## Pt2YKAs2 (Pmm2, #25)
r²SCAN results
D(E) averaged from about 0.2 eV below to about 0.2 eV above E_F: 0.454 states/eV per atom

## Ni2LaBaS6 (Fm-3m, #225)
r²SCAN results
D(E) averaged from about 0.2 eV below to about 0.2 eV above E_F: 0.621 states/eV per atom

## MoHfTi2C4 (C2/m, #12), uniaxial strain ∥ [010]: +2.4%
LDA results
D(E) averaged from about 0.2 eV below to about 0.2 eV above E_F: 0.331 states/eV per atom
energy relative to the unstrained structure: 8.780 meV atom⁻¹
uniaxial stress (tension positive): 11.30 GPa

## ε-Cu3Sn (Pmmn), at 3 GPa
LDA results
remark: doubtful: the k-mesh, or the interpolation on it, may be too coarse
D(E) averaged from about 0.2 eV below to about 0.2 eV above E_F: 0.278 states/eV per atom

## CoNi3Al4 (P4/mmm), at 3 GPa
LDA results
D(E) averaged from about 0.2 eV below to about 0.2 eV above E_F: 0.457 states/eV per atom

## Ir4GdMg (F-43m, #216), in the unit cell of MgGdNi4
GGA-PBEsol results
D(E) averaged from about 0.2 eV below to about 0.2 eV above E_F: 0.832 states/eV per atom
spin polarization near the Fermi level: 4.60 %
largest local magnetic moment (spin contribution): 6.751 μB

## InAgNi (P6_3/mmc, #194)
GGA-PBE results
D(E) averaged from about 0.2 eV below to about 0.2 eV above E_F: 0.535 states/eV per atom

## ReCrS6 (P4/m, #83), in the unit cell of MoReS6
r²SCAN+rVV10 results
remark: doubtful
D(E) averaged from about 0.2 eV below to about 0.2 eV above E_F: 0.454 states/eV per atom